Computed values

Compound, System, Method, Remark, Mean surface M–(μ_2-NH2) distance [Å], Bader group charge averaged over surface NH2 species with 2-fold cation coordination [e], avg. bond length of surface O (CN = 2) [Å], avg. Bader charge of surface O (CN = 2) [e], avg. bond length of surface O (CN = 4) [Å], avg. Bader charge of surface O (CN = 4) [e]
freestanding (100)-oriented monoclinic ZrO2 (P21/c) thin film with a thickness of 6 cation layers, "O → NH substitution, 2 per 28 Å² on each side", r2SCAN+rVV10, not checked against measurements, 2.28, -0.62, 2.01, -1.28, 2.23, -1.39